DFT results

transition-state theory on r2SCAN+rVV10 run on amorphous SiO2 with 4.1 OH groups per square nanometer, reaction O-H* + O-Sb(OEt)2* → (O)2Sb(OEt)* + EtOH (later ligand exchange; following O-H* + Sb(OEt)3 → O-Sb(OEt)2* + EtOH; the grafted Sb is bonded to one O of the surface), surface supercell of 1.45 nm² (remark: this method missed its lab check on barriers; one patch of a glass that a learned potential made; the products lie above the transition state) finished: log10(k/s⁻¹) at 100 °C = 4.7, log10(k/s⁻¹) at 200 °C = 6.4, log10(k/s⁻¹) at 300 °C = 7.5, log10(k/s⁻¹) at 400 °C = 8.2
transition-state theory on r2SCAN+rVV10 run on otherwise clean Ge(001)-2×1, reaction SiCl2* → SiCl* + Cl* (decomposition of an adsorbed fragment; the group's Cl moves to a surface Ge atom that is two bonds from its site) bridging the two atoms of one dimer (Ge and Ge), 2.56 nm² cell (remark: this method missed its lab check on barriers) finished: log10(k/s⁻¹) at 300 °C = 5.2, log10(k/s⁻¹) at 400 °C = 6.3, log10(k/s⁻¹) at 500 °C = 7.1
transition-state theory on r2SCAN+rVV10 run on β-phase Si3N4(0001) at coverages of 6.0 NH2 nm⁻² and 6.0 NH nm⁻², reaction N-SiHCl2* + NH2 → N-SiCl2* + NH3 (hydrogen abstraction by a radical; following N-H* + SiHCl3 → N-SiHCl2* + HCl; the grafted Si is bonded to one NH of the surface), simulation cell of area 1.50 nm² (remark: not checked against measurements) finished: log10 surface reaction rate constant (s⁻¹, from the adsorbed state, 300 °C) = 11.0, log10 surface reaction rate constant (s⁻¹, from the adsorbed state, 400 °C) = 11.1